DFT results

crystal	symmetry	method	remark	heat of formation [eV/atom]
Sn3PtS8	P-3m1	SCAN	doubtful: it includes the strain energy of another functional's geometry	-0.5
MgCdGe2O6	Pmn21	PBEsol	-	-1.8